Calculated properties

r²SCAN with HSE06 band edges gives Al replacing Ge in tetragonal Er$_{2}$Ge$_{2}$O$_{7}$ [P4$_{1}$2$_{1}$2] (remark: further charges may be stable) a ZPL position for electron capture by a center of charge 0 of 4.34 eV, a Franck–Condon relaxation energy on electron trapping by the 0 charge state of 1.32 eV, a mean phonon energy of the q → q − 1 electron-capture transition with q = 0 of 56 meV, a lower bound on the HR factor for electron capture at charge 0 of 23.8, a classical barrier height E$_{b}$ for radiationless electron capture at defect charge 0 of 1.73 eV and a PL peak position for radiative electron capture by the 0 charge state of 3.02 eV. r²SCAN with HSE06 band edges gives Cr replacing Cu in orthorhombic Cu$_{3}$BiS$_{3}$ [P2$_{1}$2$_{1}$2$_{1}$] (4a (0.06, 0.17, 0.6)) a ZPL position for hole capture by a center of charge 0 of 0.99 eV, a Franck-Condon shift d$_{FC}$ for capture of a hole by a center of charge 0 of 0.23 eV, a ⟨ħω⟩ (h⁺ capture, initial q = 0) of 21 meV, a HR factor S, lower limit (h⁺ capture, charge state 0) of 11.1, a classical nonradiative hole-trapping barrier (defect charge 0 before capture) of 0.63 eV and a peak photon energy emitted if hole capture by the 0 charge state is radiative of 0.76 eV. DD-RSH-CAM gives Se on the As site in monoclinic As$_{2}$Se$_{3}$ [C2/m] (4i site at (0.12, 0, 0.43)) a ZPL position for electron capture by a center of charge +1 of 0.53 eV, a Franck–Condon relaxation energy on electron trapping by the +1 charge state of 0.58 eV, a mean phonon energy of the q → q − 1 electron-capture transition with q = +1 of 11 meV, a lower bound on the HR factor for electron capture at charge +1 of 51.4 and a classical barrier height E$_{b}$ for radiationless electron capture at defect charge +1 of 0.00 eV. r²SCAN+rVV10 with HSE06 band edges gives vanadium replacing Li in orthorhombic InLiK$_{2}$As$_{2}$ [Cmce] a ZPL position for electron capture by a center of charge +2 of 0.95 eV, a Franck–Condon relaxation energy on electron trapping by the +2 charge state of 0.25 eV, a mean phonon energy of the q → q − 1 electron-capture transition with q = +2 of 20 meV, a lower bound on the HR factor for electron capture at charge +2 of 12.4, a classical barrier height E$_{b}$ for radiationless electron capture at defect charge +2 of 0.50 eV and a PL peak position for radiative electron capture by the +2 charge state of 0.70 eV.